{"formula": "Ca1 O6 Ru1 Sb2", "sg": "R3, #146", "case": "-4.5% axial strain in the [0001] direction", "xc": "HSE06", "highest spin magnetic moment among all atomic sites [μ_B]": 1.544}
{"formula": "Cu1 Fe3", "sg": "Pm-3m, #221", "xc": "r2SCAN", "highest spin magnetic moment among all atomic sites [μ_B]": 2.844}